First-principles data

Formula & Space group & System & Functional & Remark & Result & experiment \\
\hline
InGaPSb & Cm & (010) facet, 6.3 Å film & r²SCAN & - & computed band gap 0.54 eV & - \\
NbWTe4 & P-3m1, No. 164 & V_{W}^0, pure-element reservoirs, 48-atom supercell & r²SCAN+rVV10 & - & formation energy 2.57 eV & - \\
Ga7P3As3Sb & Cm & neutral P-on-As antisite (site 2 of 3), 42-atom cell & MS-B86bl & - & computed occupied-unoccupied gap 0.026 eV & - \\
A15 trichromium silicide & - & substitutional Mn impurity at the Cr site (Mn$_\text{Cr}$), 1 in 24 & PBEsol & - & near-Fermi-level density of states (DOS, window half-width ≈ 0.4 eV) 0.711 states/eV per atom & - \\
SrScAgSSe2 & Cmcm & - & DD-r²SCANH & - & computed largest spacing between adjacent energy levels near the Fermi level 1.977 eV; computed occupied-unoccupied gap 1.977 eV & - \\
In$_3$Ga$_2$Al$_3$P$_8$ & Pm & neutral P-on-Ga antisite defect (P$_\text{Ga}$) (site 1 of 2), 32-atom cell & r²SCAN & - & mean radial displacement of the defect's first coordination shell (positive outward) 0.011 Å; maximum displacement of a host atom from its unrelaxed position 0.246 Å & - \\
Hf$_2$Ta$_2$CN$_3$ & P-3m1 & - & HISS & - & computed band gap 0.00 eV & - \\
Sc$_2$Pd & Fd-3m & substitutional Lu impurity at the Sc site (Lu$_\text{Sc}$) (14-fold site), 1 in 16 & HSE06 & - & computed occupied-unoccupied gap 0.000 eV & - \\
Hf$_3$Zr$_2$N$_4$ & C2/m & substitutional C impurity at the N site (C$_\text{N}$) (next to 5 Hf and 1 Zr), 12.5% C & PBEsol & - & near-Fermi-level density of states (DOS, window half-width ≈ 0.4 eV) 0.377 states/eV per atom & - \\
ZrTi$_2$O$_6$ & C2 & - & HSE06 & - & computed largest spacing between adjacent energy levels near the Fermi level 5.475 eV; computed occupied-unoccupied gap 5.475 eV & - \\
Ni3Au2CuSn6 & P-31m & - & SevenNet-l3i5 (machine-learned potential) & - & V/N 19.7 Å³/atom & - \\
Zr & Fm-3m & Ti substituting for Zr, 1 in 27 & HSE06 & - & near-Fermi-level density of states (DOS, window half-width ≈ 0.4 eV) 1.180 states/eV per atom & - \\
CuAu-type NbIr & - & (101) facet, 4.6 Å film & HSE06 & - & computed band gap 0.00 eV & bulk NbIr (phase not stated): band gap = 0 eV (a metal, no gap) \\
Rh$_3$Co$_4$ & R-3m & (11-20) facet, 3.9 Å film & PBEsol+DMFT & - & maximum dynamically screened moment of a d shell in the paramagnetic state 1.462 μ_B; largest unscreened (instantaneous) d-shell local moment 1.869 μ_B; m*/m$_{band}$ 3.174 & - \\
Cs$_2$CuAuBr$_6$ & I4/mmm & (100) facet, 11.3 Å film & r²SCAN & - & computed smallest direct gap 0.553 eV & - \\
MgHgSe2 & Cm & - & r²SCAN & - & average nearest-neighbor distance around Hg (CN = 4) 2.680 Å & - \\
HfPt$_6$Cu & P4/mmm & neutral Hf vacancy defect (v$_\text{Hf}$), 32-atom cell, from the pure elements & HSE06 & doubtful: it includes the strain energy of another functional's geometry & formation energy 6.26 eV & - \\
Ti$_4$N$_2$PSb & P-6m2 & substitutional C impurity at the P site (C$_\text{P}$), 1 in 4 & r²SCAN & - & substitutional energy 2.16 eV & - \\
Mg$_4$NiAu$_2$ & R-3m & - & LDA & - & near-Fermi-level density of states (DOS, window half-width ≈ 0.2 eV) 0.369 states/eV per atom & - \\
TaIr & - & thin (101)-oriented layer, about 11 Å thick ({210} on the underlying cubic axes) & HSE06 & - & E$_{vac}$ − E$_F$ 4.81 eV & - \\
La$_2$Ir$_3$ZnGe$_4$ & C222 & neutral Ge vacancy defect (v$_\text{Ge}$) (site 1 of 3), 30-atom cell & r²SCAN & - & near-Fermi-level density of states (DOS, window half-width ≈ 0.4 eV) 0.491 states/eV per atom & - \\
FeAl$_2$ & Fd-3m & neutral Fe vacancy defect (v$_\text{Fe}$), 24-atom cell, Al-rich & PBEsol & - & formation energy 0.35 eV & - \\
cubic chromium nitride & - & substitutional Hf impurity at the Cr site (Hf$_\text{Cr}$), 6.25% Hf & PBEsol & not the ground state & near-Fermi-level density of states (DOS, window half-width ≈ 0.4 eV) 0.910 states/eV per atom; spin polarization around the Fermi energy 49.62 %; M$_{tot}$ per cell 30.4 μ_B; maximum site-projected spin moment 2.059 μ_B & - \\
Zn$_4$Al$_3$InN$_4$O$_4$ & P1 & - & N12-SX & - & 50th-percentile optical transition energy 10.02 eV & - \\
HfNbCr$_4$ & F-43m & - & PBEsol & - & near-Fermi-level density of states (DOS, window half-width ≈ 0.4 eV) 0.792 states/eV per atom & - \\
Hf$_3$Ta$_4$C$_7$ & C2/m & - & r²SCAN & - & unit cell dimension a 5.559 Å; b lattice parameter 3.210 Å; unit-cell edge length c 18.39 Å & - \\
magnesium sulfate & I4$_1$/amd & (110) facet, 4.7 Å film & r²SCAN+rVV10 & - & ionization potential 8.26 eV & - \\
Na$_2$LiTeF & P4/mmm & - & r²SCAN & - & V/N 18.6 Å³/atom & - \\
TiIrZnGa & F-43m & (110) facet, 8.6 Å film & PBEsol & - & surface energy γ 1.72 J/m² & - \\
Sc$_2$Al$_4$As$_5$Se & C2 & - & HISS & - & computed band gap 0.00 eV & - \\
Ag$_3$TiF$_7$ & R3m & substitutional vanadium impurity at the Ti site, 1 in 4 & optB88-vdW & - & computed occupied-unoccupied gap 0.000 eV & - \\
LaCuIrGe$_2$ & I-4m2 & (100) facet, 8.3 Å film & r²SCAN & - & near-Fermi-level density of states (DOS, window half-width ≈ 0.2 eV) 0.550 states/eV per atom & - \\